{"compound": "Fe4ZnB4Si", "space_group": "#65", "system": "AFM, alternating (001) planes", "method": "PBEsol", "density of states within about 0.2 eV of the Fermi level [states/eV per atom]": 0.544, "largest spin moment on one atom [μB]": 0.873, "energy relative to the ferromagnetic start [meV per Fe atom]": 10.14}
{"compound": "ordered Na0.5Li0.5BiO3", "space_group": "#65", "method": "r2SCAN", "remark": "doubtful", "density of states within about 0.2 eV of the Fermi level [states/eV per atom]": 0.056}
{"compound": "Zr2HgN2", "space_group": "#99", "method": "PBE", "density of states within about 0.2 eV of the Fermi level [states/eV per atom]": 0.417}
{"compound": "rocksalt SnSb", "system": "+3% isotropic strain within the (001) plane", "method": "SCAN", "density of states within about 0.2 eV of the Fermi level [states/eV per atom]": 0.501, "mean Fermi velocity [10⁵ m/s]": 12.87, "energy relative to the unstrained cell [meV/atom]": 22.77, "mean in-plane stress, positive in tension [GPa]": 3.853}